According to DD-PBE0, the O-site N dopant in low-density a-InGaZnO4 (5.24 g/cc) (site-averaged) (remark: a learned potential made the glass; not checked against measurements, and a related check on crystals missed; a single hole may be bound too weakly) has a (0/+1) donor level below the conduction band of 1.90 eV, a (-1/0) acceptor level below the conduction band of 1.30 eV, a (0/+1) donor level above the valence band of 1.88 eV and a (-1/0) acceptor level above the valence band of 2.48 eV. At the r2SCAN+rVV10 level, iodoethane adsorbed on clean (0001) facet of Ru (supercell area of 1.01 nm²) shows a non-dissociative adsorption energy (negative if bound) of -1.62 eV. At the hybrid DFT (HSE06) level, Hf-site K (K_Hf) in o-hafnium oxide (space group #29) (remark: a charge may not be stable; the host's gap may be too narrow) shows a (-3/-1) transition level above the valence band of 1.66 eV and a (-3/-1) transition level below the conduction band of 4.41 eV. At the transition-state theory on r2SCAN+rVV10 level, tricarbonyl(trimethylenemethane)ruthenium adsorbed on F-terminated amorphous SiO2 (4.1 F nm⁻²) (supercell area of 1.45 nm²) (remark: not checked against measurements; one patch of a glass that a learned potential made; the slab has a lower form) shows a kB T² d ln k_des/dT for molecular desorption at 250 °C of 0.59 eV, a base-10 logarithm of the Arrhenius A factor for non-dissociative desorption in s⁻¹ at 250 °C of 17.3, a log10 of the first-order rate constant for molecular desorption in s⁻¹ at 150 °C of 10.3, a log10 of the first-order rate constant for molecular desorption in s⁻¹ at 250 °C of 11.6, a log10 of the first-order rate constant for molecular desorption in s⁻¹ at 350 °C of 12.5 and a log10 of the first-order rate constant for molecular desorption in s⁻¹ at 450 °C of 13.1. According to optB88-vdW//rev-vdW-DF2, the cyclo-CH2CH2CHCHCH adsorption structure on Mo(111) (remark: the same calculation in rev-vdW-DF2 missed its lab check) has a formation energy relative to CH4(g) and H2(g) of 3.52 eV. According to BEEF-vdW on rev-vdW-DF2 geometries, an ordered monolayer of the thiol C7H8S (R-SH → RS* + ½ H2, R = benzyl) on clean Cu(111) single-crystal surface (coverage 4.55 molecules nm⁻², 2 per surface cell) (remark: not checked against measurements) has a work function Φ of the uncoated substrate of 4.99 eV. According to DD-r2SCAN, Si-site Nb (Nb_Si) in β-silicon nitride (space group #176) (spin-polarized, total moment 0 μB at charge state -3 and 1 μB at charge state -4, not the lowest-energy structure but a metastable one at charge state -3) (remark: one charge is never the lowest (negative U); an unsure charge correction; such barriers missed their lab check, and real ones can be far lower) has a classical electron capture barrier at charge -3 from the configuration coordinate diagram of 0.16 eV and an activation barrier for capture of an electron at charge -3, Marcus model of 0.15 eV. At the transition-state theory on ωB97M-V//r2SCAN+rVV10 level, the reaction Si-H* + SiHCl3 → Si-Cl* + SiH2Cl2 on H–Si(110) (every top-layer Si singly H-terminated) (in-plane cell area 1.25 nm², pressure of the gas 10 Pa) (remark: r2SCAN+rVV10 missed its lab check on sticking probabilities) shows an Arrhenius Ea of the reaction from the adsorbed state at 250 °C of 2.10 eV, a common logarithm of the forward reaction rate coefficient (per second, from the adsorbed state) at 250 °C of -8.3, a log10 of the reverse rate constant in s⁻¹ at 250 °C of -8.7 and a log10 of the reaction probability per surface collision at 250 °C of -21.8. According to hybrid DFT (HSE06), Si-site Cd (Cd_Si) in 3C-silicon carbide (in the q = -2 charge state) (remark: from a small supercell, whose images affect the defect strongly) has an interatomic separation r(Cd-C) for the 4 C atoms closest to Cd of 2.14 Å and a k_stretch(Cd–C) for the 4 nearest C atoms of 9.4 eV/Å². At the DFT (PBEsol) level, NiSbSe (space group #198) (DFT-r2SCAN optimised crystal structure) shows a ⟨vF⟩ of 4.01 ×10⁵ m/s.